In2AlGa2P4As (Cm), -2.4% uniaxial strain along [100] by r2SCAN -> hole mass (harmonic mean over directions) 0.328 m_e, energy relative to the unstrained cell 5.433 meV/atom, uniaxial stress, positive in tension -3.135 GPa